DFT results

L10 PtPd, (001) biaxial strain, ε = +0.75%; GGA-PBE; electronic density of states near the Fermi level (within about 0.2 eV) 1.887 states/eV per atom; average electron speed at the Fermi level 3.217 10⁵ m/s; total energy per atom referenced to zero strain 0.988 meV atom⁻¹; mean biaxial stress (tension positive) 1.413 GPa
Cu2Bi2AsNCl2 [R3m], at 1.5 GPa; rVV10; electronic density of states near the Fermi level (within about 0.2 eV) 0.538 states/eV per atom
TiCuAl2 [P4/mmm]; GGA-PBEsol; electronic density of states near the Fermi level (within about 0.2 eV) 0.452 states/eV per atom; average electron speed at the Fermi level 4.599 10⁵ m/s; polycrystalline shear modulus in the Voigt-Reuss-Hill approximation 80.73 GPa; E_Hill 199.3 GPa; elastic constant C11 212.7 GPa; elastic constant C12 78.88 GPa
Hf3N2 [R3m]; GGA-PBE; electronic density of states near the Fermi level (within about 0.2 eV) 0.591 states/eV per atom